DFT results

According to GGA-PBEsol, a substitutional Zn impurity at the Zr site in AlB2-type zirconium boride [P6/mmm] (1 of 8 replaced) has a N(E) within ~0.4 eV of EF of 0.134 states/eV per atom.